Calculated properties

Rh3PO7 [R3m] by DFT-PBEsol (remark: doubtful: the average over energy may be far from the value at the Fermi level itself, and can even change the other way) => density of electronic states g(E) within roughly 0.4 eV on either side of the Fermi level 0.518 states/eV per atom